Calculated properties

[Sn(SO4)(OH)2(H2O)3] (solvent: water), octahedral, singlet, ligand bound by 1 sulfuryl O; ligand, in any protonation state: sulfate by B3LYP-D4/C-PCM with no outer waters → bond length from Sn to the ligand's sulfuryl O 2.079 Å, length of the Sn–O(H) bond 1.995 Å, shortest Sn–OH2 bond length 2.179 Å, maximum Sn–O distance to coordinated water 2.203 Å